Simulation summary

compound & space group & system & functional & remark & result \\
\hline
Al & Fm-3m & randomly placed Sn atoms on Al sites, 12.0 per 100 lattice sites & r²SCAN on PBEsol geometries & - & rough share of the projected density of states at the Fermi level (on Al) 69 %; rough share of the projected density of states at the Fermi level (on Sn) 31 % \\
B3 AlAs & - & $\mathrm{Cu_{Al}}$ defect, most stable geometry for each charge state & DD-r²SCAN & not checked against measurements & relaxation volume (charge -2, Fermi level at the valence band top) -1.6 Å³; relaxation volume (charge -2, Fermi level at the conduction band bottom) 4.2 Å³; slope of the formation energy with tensile biaxial strain in the (001) plane (charge -2, Fermi level at the valence band top) 8 meV/%; slope of the formation energy with tensile strain under uniaxial stress along [110] (charge -2, Fermi level at the valence band top) 4 meV/% \\
WN & Pm-3m & dissolved Ir, rich limits set by the pure elements or spontaneous vacancies, ignoring other compounds & r²SCAN & not checked against measurements & equilibrium activation energy of diffusion as an interstitial, from its most stable site (W-rich) 5.89 eV; equilibrium activation energy of diffusion as an interstitial, from its most stable site (N-rich) 6.84 eV \\
p(2×2) asymmetric-dimer reconstruction of clean Ge(100) & - & O atom (bonded to C, and to Ge of the surface) of intact adsorbed CF3COOH, surface concentration Γ = 0.78 nm⁻² & PBEsol ΔSCF on r²SCAN+rVV10 geometries & - & core-level O 1s binding energy (from the vacuum level of the adsorbate-free surface, calibrated to one measured line) 535.79 eV \\
the reaction (Cp)* → CHCHCHCHCH* on Co/Si-terminated CoSi2(110) & - & - & rev-vdW-DF2 & not checked against measurements & reaction energy (each species adsorbed separately) 0.03 eV \\
O interstitial near the amorphous HfO$_{2}$/monolayer MoS$_{2}$ interface & - & in amorphous HfO$_{2}$, 3.7 Å away from interface 2, relaxed coordination 1 × Hf + 1 × O in charge state +1 and 3 × Hf in charge state -2 & HSE06+D3(BJ) & one site in one model; one charge is only metastable; the glass itself may hold the carrier; the defect moves or rebonds away from this site; its depth differs with its charge; this method missed its lab check; includes rebonding & vertical level above valence band of monolayer MoS2 (charge +1 to 0) 1.77 eV; relaxation energy after the vertical transition (charge +1 to 0) 2.03 eV; mass-weighted displacement ΔQ between the charge states (+1/0) 19.3 amu^½ Å \\
gas-phase ligand-exchange reaction HfI$_{4}$ + In(CH$_{3}$)$_{3}$ → Hf(CH$_{3}$)I$_{3}$ + In(CH$_{3}$)$_{2}$I & - & - & transition-state theory with Eckart tunneling on PW6B95-D3(BJ)//ωB97X-D3(BJ) & not checked against measurements; overstated, as the saddle lies below the reactants & log10 of the rate constant in cm³ molecule⁻¹ s⁻¹ (100 °C, high-pressure limit) -12.5; log10 of the rate constant in cm³ molecule⁻¹ s⁻¹ (200 °C, high-pressure limit) -13.1; log10 of the rate constant in cm³ molecule⁻¹ s⁻¹ (300 °C, high-pressure limit) -13.5; log10 of the rate constant in cm³ molecule⁻¹ s⁻¹ (400 °C, high-pressure limit) -13.7 \\
amorphous In-Ga-Zn oxide (In:Ga:Zn = 2:1:2) & - & In atom (bonded to 5 O; to 6 O without the defect; 2.61 Å from the defect) at an O vacancy (charge +2; the missing O was bonded to 2 In, 1 Ga and 1 Zn; nearest metals Ga at 1.6 Å, Zn at 2.1 Å, In at 2.6 Å, In at 2.8 Å and Zn at 3.4 Å) & HSE06 on r²SCAN geometries & such values missed their lab check, which had only other elements; a learned potential made the glass & quadrupole coupling C_Q of ¹¹⁵In -233 MHz \\
gas-phase abstraction reaction Ru(C4H6)(PhEt) + NH$_{2}$ → Ru(cyclo[C(CH$_{2}$CH$_{2}$)CHCHCHCHCH])(CH$_{2}$CHCHCH$_{2}$) + NH$_{3}$ & - & PhEt: ethylbenzene & ωB97X-D3(BJ) & - & reaction entropy at 298 K and 1 bar 2.8 J/(mol K); zero-point contribution to the reaction enthalpy 0.9 kJ/mol \\
zinc-blende InP & - & $\mathrm{Be_{In}}$–$\mathrm{Se_{P}}$, charge 0, C3v symmetry, local vibrational mode: the highest of 4, 2-fold degenerate & HSE06 at r²SCAN's lattice & - & harmonic wavenumber (64-site cell, one k-point) 493 cm-1 \\
reactant complex for oxidative addition of H$_{2}$S to Rh(acac)(CO) in the gas phase, giving RhH(acac)(SH)(CO) & - & singlet; acac: acetylacetonate & r²SCAN-D4//ωB97X-D3(BJ) & not checked against measurements & enthalpy at 298 K relative to the separated reactants -148.1 kJ/mol \\
α-cristobalite SiO$_{2}$(101) slab terminated by 4.9 single Si–OH groups per nm² of surface & - & etch step (*O)SnF3 + HF(g) → *OH + SnF4(g) (HF breaking the last Sn-O back bond; once the site has reacted with 2 HF; Sn in place of the reacting Si atom; the site also has a dative bond to *OH), 1.63 nm² slab model & r²SCAN+rVV10 & - & change in the cell's outward dipole (after the step, with any gaseous product gone, from the surface before the step) 0.83 e Å \\
(010)-oriented β-Ga$_{2}$O$_{3}$ with a hydroxylated surface (terminal OH: 5.8 × 10¹⁴ cm⁻², bridging OH: 5.8 × 10¹⁴ cm⁻²) & - & O atom (in C2H6GaO; bonded to C and Ga, and to Ga of the surface; accepting an H bond from O) of the adsorbed product of the step O-GaMe2* + N2O → O-GaMe(OMe)* + N2 (earlier: GaMe3 binds at O-H and loses Me as CH4), surface concentration Γ = 0.73 nm⁻² & HSE06 ΔSCF on r²SCAN+rVV10 geometries & not checked against measurements; the product may have lower forms & core-level O 1s binding-energy shift (relative to O bonded to N in gaseous N2O) -4.58 eV \\
rock salt AlN with Zn on 16.7% of the cation sites and Ge on 16.7% of the cation sites & - & stress-free, one quasi-random Al32Zn8Ge8N48 cell & LDA & not checked against measurements & lattice constant a 4.079 Å \\
the aqueous cleavage of the Sc-O bond of Sc(OH)2(H2O)-OSi(OH)3 (a cluster model of a silicate of Sc) by F⁻ & - & 3 further explicit waters, etchant at 1 mol/L, a path on which the metal first binds the new group & ωB97M-V/SMD//B3LYP-D4 & this method missed its lab check; includes the metal's uptake of water; the metal may hold too few waters; forms with a further bridge, which can be much lower, were left out & Gibbs energy of the reactant complex relative to the separated reactants (25 °C) -44.1 kJ/mol; Gibbs energy of the first transition state relative to the separated reactants (Sc-F forms, 25 °C) -14.0 kJ/mol; Gibbs energy of the first intermediate relative to the separated reactants (with the bond whole and a new group other than water on the metal, 25 °C) -64.0 kJ/mol; Gibbs energy of the second transition state relative to the separated reactants (2 H transfers, 25 °C) -30.3 kJ/mol; Gibbs energy of the second intermediate relative to the separated reactants (with the bond whole and a new group other than water on the metal, 25 °C) -34.3 kJ/mol; Gibbs energy of the third transition state relative to the separated reactants (Sc-O breaks, 25 °C) -17.3 kJ/mol \\
wurtzite CdS, space group P6₃mc (No. 186), doped with Al at 2.78% of the Cd sites (5.5×10^20 cm^-3) & - & ordered neutral dopants, r2SCAN+rVV10 lattice parameters of the pristine host, spin-orbit coupling neglected & TASK on r²SCAN geometries & not checked against measurements & number of free electrons per dopant 1 \\
Rh_3 on hydroxylated monoclinic HfO$_{2}$($\bar{1}$11), terminal OH density 2.3 nm⁻², bridging OH density 2.3 nm⁻² & - & most stable configuration found, no reaction with the surface & PBEsol & the same calculation in r2SCAN+rVV10 missed its lab check; rests on an intact structure that is metastable against reacting with the surface & energy per atom relative to the bulk metal 2.90 eV; binding energy per atom against free atoms (positive if bound) 3.78 eV \\
product complex of the gas-phase ligand exchange MoCp2Cl2 + Al(CH3)3 → Mo(CH3)Cp2Cl + Al(CH3)2Cl & - & S = 0 & r²SCAN-D4//ωB97X-D3(BJ) & not checked against measurements; spin-contaminated & enthalpy at 298 K relative to the separated reactants -160.0 kJ/mol \\
Hf$_{0.5}$Zr$_{0.5}$O$_{2}$ on Si(001) with an interfacial SiO$_{2}$ layer & - & Si atom (bonded to 1 O at 1.68 Å and 3 Si at 2.39 to 2.49 Å; 1.3 Å from the defect's centre; 0.3 Å into the Si from the Si/SiO2 interface at the channel's upper face) at an O vacancy (charge 0; 0.1 Å into the amorphous SiO2 from the Si/SiO2 interface at the channel's upper face) in a stack & HSE06 & one small model of the interface & intrinsic-atomic-orbital (IAO) charge of Si (ground state) 0.56 e \\
the reaction SiHCl3* → SiHCl2* + Cl* on Si-terminated NbSi2(10-12) precovered with 6.5 Br per nm² & - & 1.53 nm² cell & optB88-vdW//rev-vdW-DF2 & the same calculation in rev-vdW-DF2 missed its lab check on clean surfaces' barriers; the surface itself rearranges; the layer rearranges into a higher form than its reference, and a lower one may exist; the clean surface's value is doubtful; it binds differently on the clean surface & energy of the transition state less that on the clean surface, both relative to the gas 2.69 eV \\
bare Cu(100) slab & - & surface Cu atom (bonded to 8 Cu, and to C of the adsorbate; level with the adsorbate-free surface's top heavy atom; one of 4 alike) beside reacted Mo(CO)6 (split into C5MoO5 (on Cu) and CO (on Cu)), surface concentration Γ = 0.99 nm⁻² & PBEsol ΔSCF on r²SCAN+rVV10 geometries & its lab check passed, but had no case like this; other products may be lower & core-level Cu 2p3/2 binding energy (from the Fermi level, calibrated to one measured line) 932.89 eV; core-level Cu 2p3/2 binding-energy shift (relative to the substrate's own line) 0.08 eV \\
non-crystalline In-Ga oxide of metal composition In:Ga = 2:1 & - & In atom (bonded to 7 O; to 6 O without the defect; 2.94 Å from the defect) at interstitial H (charge -1; as a hydroxyl; nearest metals In at 2.6 Å, In at 2.6 Å, Ga at 2.8 Å, Ga at 2.9 Å and In at 2.9 Å) & HSE06 on r²SCAN geometries & such values missed their lab check, which had only other elements; a learned potential made the glass; it may ionize in a larger cell; metals trap two of the electrons, and in HSE06 such forms are almost never as stable as charge +1; includes a lasting rearrangement of the glass & quadrupole coupling C_Q of ¹¹⁵In -160 MHz \\
zinc-blende ZnS(110), with one H2S for each top Zn, a third of them split into SH and H & - & C atom (in C6H7N; bonded to H and 2 C; one of 5 alike) of reacted aniline (bonded to the surface, from which H2S came loose), coverage 0.82 per nm² & PBEsol ΔSCF on r²SCAN+rVV10 geometries & its lab check passed, but had no case like this; the surface is metastable, as it has a lower form; other products may be lower & core-level C 1s binding energy (from the vacuum level of the adsorbate-free surface, calibrated to one measured line) 289.42 eV \\
the reaction Mo((CH3)3CN)2Cl2(g) + chd(g) → Mo(s) + C6H6(g) + 2 CH3C(CH2)CH3(g) + H2(g) + N2(g) + 2 HCl(g) & - & chd: 1,3-cyclohexadiene & optB88-vdW//rev-vdW-DF2 & this method missed its lab check, putting depositions too far uphill & electronic reaction energy 2.88 eV; reaction free energy with each gas at 1 bar (200 °C) -1.12 eV; reaction free energy with each gas at 1 bar (300 °C) -1.83 eV; reaction free energy with each gas at 1 bar (400 °C) -2.54 eV \\